Calculated properties

With PBE+D4, we obtain for wurtzite AlN (space group P63mc) (+1.5% biaxial strain in the (0001) plane) an energy relative to the unstrained structure of 6.420 meV per atom and an average in-plane stress (tensile positive) of 6.437 GPa.
With PBEsol, we obtain for SrFeNC2 (space group P4/mmm) (on the lattice of SrFeNO2) a magnetic moment of 0.40 μ_B/atom.
Calculations on AuAlPCl (space group R3m, #160) with r²SCAN+D3(BJ) (remark: doubtful: it includes the strain energy of another functional's geometry) yield a ΔE$_{f}$ of -0.33 eV atom⁻¹.
Calculations on WTi$_{3}$Si$_{3}$Ge (space group Pm, #6) (-1.2% (001) biaxial strain) with PET-OMat-S (machine-learned potential) yield an energy relative to the unstrained structure of 3.468 meV per atom and an average in-plane stress (tensile positive) of -2.957 GPa.
Calculations on Hf$_{3}$Si$_{2}$ (space group P4/mbm, #127) with LDA yield a computed band gap of 0.00 eV.
With PBEsol, we obtain for SrCaTi$_{2}$O$_{6}$ (space group I$\bar{4}$2m, #121) (pressurized to 4 GPa) a mean atomic volume of 11.1 A^3/atom.
With MACE-MPA-0 (machine-learned potential), we obtain for MoNbN (space group P3m1) a lowest ω$_{opt}$(Γ) (< 0 if imaginary) of 111.0 cm⁻¹.
Calculations on Pb2HfRuO6 (space group P4/mmm) with PBEsol yield a mean atomic volume of 13.1 A^3/atom.
Calculations on ordered Ge$_{0.5}$Si$_{0.5}$O$_{2}$ (space group Cmmm, #65) (-1% (100) biaxial strain) with PBEsol yield a mean atomic volume of 8.5 A^3/atom.
With PW91, we obtain for alpha-quartz SiO$_{2}$ (+1% strain applied along the [0001] axis) (remark: doubtful) a directionally averaged hole effective mass (harmonic mean) of 4.032 m₀.
Calculations on ScInO3 (space group R3c) with RPBE yield a ΔE$_{f}$ of -2.48 eV atom⁻¹.
With RPBE, we obtain for PdAuSn$_{8}$ (space group C222, #21) (shear strain of +1.12% between the [001] and [100] directions) (remark: doubtful) an electronic DOS in a window of about ±0.2 eV centered on the Fermi energy of 0.433 states/eV per atom.
Calculations on ordered Mg$_{0.75}$Zn$_{0.25}$O (space group Pm$\bar{3}$m, #221) (shear strain of +1.5% between the [001] and [110] directions) with PBE (remark: doubtful) yield a directionally averaged hole effective mass (harmonic mean) of 0.817 m₀.
With SevenNet-l3i5 (machine-learned potential), we obtain for SrMg$_{4}$Ti (space group P$\bar{6}$m2, #187) a ΔE$_{f}$ of 0.15 eV atom⁻¹.
With r2SCAN, we obtain for Pb$_{2}$Sn$_{2}$S$_{2}$TeSe (space group Pmm2, #25) (+1% (001) biaxial strain) a computed band gap of 0.00 eV.
With rev-vdW-DF2, we obtain for NbReS2Se2 (space group P3m1) an electronic DOS in a window of about ±0.2 eV centered on the Fermi energy of 0.787 states/eV per atom and a largest atomic spin magnetic moment of 0.000 Bohr magnetons.
Calculations on ZrSi3C4 (space group P3m1) with PBEsol yield a computed minimum vertical band gap of 1.136 eV.
With PBEsol, we obtain for ordered CoGe$_{0.25}$Si$_{0.75}$ (space group R3, #146) a computed band gap of 0.00 eV.
Calculations on Mg$_{3}$GeO$_{4}$ (space group Cm, #8) with LDA yield a CBM effective mass of 0.40 m₀.
With HSE06, we obtain for ordered AlAs$_{0.25}$P$_{0.75}$ (space group P$\bar{4}$3m, #215) a computed minimum vertical band gap of 1.999 eV.
Calculations on TiV$_{2}$MoN$_{4}$ (space group P3m1, #156) (ordering with P3m1 symmetry, 9% of pairs unlike) with GFN1-xTB (tight binding) yield a mean atomic volume of 8.9 A^3/atom.
With PBEsol, we obtain for CsLiTa$_{2}$O$_{6}$ (space group Fm$\bar{3}$m, #225) a polycrystalline shear modulus in the Voigt-Reuss-Hill approximation of 121.6 GPa, a Young's modulus (Voigt–Reuss–Hill average) of 303.6 GPa, a VRH Poisson's ratio of 0.248, a longitudinal acoustic velocity (polycrystalline average) of 6.900 km s⁻¹ and a polycrystalline shear wave velocity of 3.992 km s⁻¹.
With r2SCAN, we obtain for K3NaCr2O8 (space group P-3m1) (remark: doubtful: it includes the strain energy of another functional's geometry) a ΔE$_{f}$ of -2.08 eV atom⁻¹.
With PBE, we obtain for GeSi$_{2}$O$_{6}$ (space group C2, #5) (-1% strain applied along the [100] axis) an energy relative to the unstrained structure of 0.345 meV per atom and a σ (uniaxial, tension positive) of -0.638 GPa.